compound  space group  system  theory  remark  formation energy [eV]
Hf3S2Se2Te2  C2, monoclinic  neutral vacancy on the Hf sublattice (V_Hf) (site 1 of 3), vs. pure elements, 27 atoms/cell  HSE06+D3(BJ)  doubtful: it includes the strain energy of another functional's geometry  7.05
W3MoSi8  P4/mmm  neutral Si vacancy (site 3 of 4), 48-atom cell, from the pure elements  BEEF-vdW  doubtful: it includes the strain energy of another functional's geometry  2.42
SiO2  Cmc21  neutral O interstitial, 24-atom cell, O-rich  MACE-MPA-0 (machine-learned potential)  -  1.69
V2Co3NiSi6  R3m  neutral V-on-Si antisite (site 6 of 6), 36-atom cell, from the pure elements  PET-OMat-S (machine-learned potential)  -  1.86